Simulation summary

Mo$_2$S$_3$Se in P$\bar{3}$m1, trigonal was studied in PET-MAD-S 1.6+D3(BJ) (machine-learned potential), where its mean atomic volume equals 19 Å3/atom.
Within PET-MAD-S 1.6 (machine-learned potential), MoSnTe$_4$ in P2/m, monoclinic (remark: doubtful: it includes the strain energy of another functional's geometry) is found to have a heat of formation of -0.1 eV/atom.
Within DFT (r2SCAN), HfSi$_4$Ta in Amm2, orthorhombic (remark: doubtful: it includes the strain energy of another functional's geometry) is found to have a heat of formation of -0.4 eV/atom.
Ti3CN2 in P-3m1 was studied in DFT (r2SCAN) (remark: without LO-TO splitting), where its ω$_{max}$(Γ) equals 659 cm^-1.
BaNbO$_2$P in P4/mmm, tetragonal was studied in DFT-PBEsol, where its heat of formation equals -1.9 eV/atom.
Within GLLB-SC, HfS$_3$SeZr in P3m1, trigonal is found to have a hole effective mass (harmonic mean over directions) of 0.367 m0.
AlO$_4$V in I$\bar{4}$m2, tetragonal was studied in PBE0, where its theoretical min. direct gap equals 2.471 eV.
Within HSE06@PBE, Ge$_3$N$_8$Si$_3$ in C2, monoclinic is found to have a theoretical min. direct gap of 4.823 eV.